formula & system & functional & remark & log10 of the rate constant of crossing the barrier in s⁻¹ (from the adsorbed state, 800 °C) & log10 of the rate constant of crossing the barrier in s⁻¹ (from the adsorbed state, 1000 °C) \\
\hline
otherwise H-covered Si(110) & reaction SiH3Cl(g) → SiH2Cl* + H* (dissociative adsorption) at two bonded surface atoms (bare Si and bare Si), 1.25 nm² cell & transition-state theory on r2SCAN+rVV10 & this method missed its lab check on barriers & 11.3 & 11.4 \\